Q: What does transition-state theory on r²SCAN+rVV10 give for the reaction Si-O + H2O → Si-OH + H-O of one molecule with one Si-O bond in glassy Al2SiO5 (for one 1.61 Å Si–O bond chosen for a low-energy transition state, attacked Si bonded to 4 O, leaving O bonded to 1 Si and 1 Al with a bond angle of 122°) (remark: not checked against measurements; a learned potential made the glass; other bonds change too; the search is unsure in glasses with a metal; the attacked bond doesn't fully break; no tunnelling or back reaction)?
A: The lg r at 400 °C (reaction frequency r per bond in s⁻¹, gas uptake equilibrated at 1 bar) is 7.8 and the lg r at 900 °C (reaction frequency r per bond in s⁻¹, gas uptake equilibrated at 1 bar) is 6.6.

Task: estimate the transition-state theory on r²SCAN+rVV10 result for the reaction P=O + H2O → P(OH)-OH of one molecule with one P=O bond in amorphous Si28B6P4O75 (BPSG, 3 B : 2 P : 14 Si) (at one 1.46 Å bond picked for a low product, with the attacked P bonded to 4 O, and the double bond's O to 1 P) (remark: not checked against measurements; the glass is a bond-switching model; other bonds change too; may be several orders of magnitude too high; no tunnelling or back reaction).
Answer: lg r at 25 °C (reaction frequency r per bond in s⁻¹, gas uptake equilibrated at 1 bar) -26.4